Calculated properties

| compound | symmetry | method | volume [Å³/atom] |
|---|---|---|---|
| NbTa2PC2 | #6 | PBEsol | 13.6 |